Simulation summary

When the etch step (*Si)3SiF + HCl(g) → (*Si)2SiClF + *SiH (HCl breaking the Si-Si back bond) on (111)-oriented silicon in which every top surface atom carries one F atom (1.15 nm² cell) is calculated with transition-state theory on HSE06-D3(BJ)//r²SCAN+rVV10 with a CCSD(T) cluster correction (remark: r2SCAN+rVV10 missed its lab check on barriers), the base-10 logarithm of the reaction rate in s⁻¹ per unoccupied site, starting from the gaseous reactant at 1 Torr and 25 °C is -32.1, the base-10 logarithm of the reaction rate in s⁻¹ per unoccupied site, starting from the gaseous reactant at 1 Torr and 250 °C is -17.0 and the base-10 logarithm of the reaction rate in s⁻¹ per unoccupied site, starting from the gaseous reactant at 1 Torr and 600 °C is -8.8.
We ran transition-state theory on HSE06-D3(BJ)//r²SCAN+rVV10 with a ωB97M-V cluster correction on the etch step (*O)Si(OH)3 + H2O(g) → *OH + Si(OH)4(g) (H2O breaking the last Si-O back bond; once the site has reacted with 2 H2O) on (101) surface of α-cristobalite SiO2 with a single-silanol density of 4.9 nm⁻² (1.63 nm² cell) (remark: r2SCAN+rVV10 missed its lab check on barriers; a higher saddle may lie on the way) and found that its base-10 logarithm of the reaction rate in s⁻¹ per unoccupied site, starting from the gaseous reactant at 1 Torr and 250 °C is -8.2, its base-10 logarithm of the reaction rate in s⁻¹ per unoccupied site, starting from the gaseous reactant at 1 Torr and 600 °C is -4.1, its log10 of the rate constant in s⁻¹ for passage from the adsorbed state through the TS at 25 °C is -15.9, its log10 of the rate constant in s⁻¹ for passage from the adsorbed state through the TS at 250 °C is -3.5 and its log10 of the rate constant in s⁻¹ for passage from the adsorbed state through the TS at 600 °C is 3.1.